Calculated properties

Crystal & Space group & System & Functional & Result \\
\hline
Cs2Ag2HfSe4 & C222 & - & PBEsol & lowest optical phonon frequency at Γ (imaginary shown as negative) 31.96 cm-1; mean electronic dielectric constant ε_∞ 5.341; directionally averaged long-wavelength refractive index 2.311 \\
Ca2Sc3O6 & C2/m & - & PBEsol & lowest optical phonon frequency at Γ (imaginary shown as negative) 167.2 cm-1 \\
C11H6ClO3P & P-1 & at 1.5 GPa & PET-MAD-S 1.6+D3(BJ) (machine-learned potential) & lowest optical phonon frequency at Γ (imaginary shown as negative) 56.34 cm-1 \\
HgTlAsSe & R3m & - & PBEsol & lowest optical phonon frequency at Γ (imaginary shown as negative) 23.64 cm-1 \\
MgCdZn2Se4 & I-4m2 & - & MACE-MPA-0 (machine-learned potential) & lowest optical phonon frequency at Γ (imaginary shown as negative) -50.65 cm-1 \\
U2PdC2 & I4/mmm & - & MACE-MPA-0 (machine-learned potential) & lowest optical phonon frequency at Γ (imaginary shown as negative) 83.79 cm-1 \\
SbCr2AlO6 & R3 & - & PBEsol & lowest optical phonon frequency at Γ (imaginary shown as negative) 129.2 cm-1 \\
Mn3FeCo4 & Pmmm & - & MEAM (force field) & lowest optical phonon frequency at Γ (imaginary shown as negative) 18.57 cm-1 \\
Ta3WC4 & Pm-3m & - & PET-MAD-S 1.6 (machine-learned potential) & lowest optical phonon frequency at Γ (imaginary shown as negative) -97.58 cm-1 \\
ordered In0.5Sc0.5N & P-3m1 & - & PBEsol & lowest optical phonon frequency at Γ (imaginary shown as negative) 112.9 cm-1 \\
Ba2AgAuIn & Imm2 & - & PET-MAD-S 1.6 (machine-learned potential) & lowest optical phonon frequency at Γ (imaginary shown as negative) 47.43 cm-1 \\
Fr3RbBrCl3 & Amm2 & - & PET-MAD-S 1.6 (machine-learned potential) & lowest optical phonon frequency at Γ (imaginary shown as negative) 19.41 cm-1 \\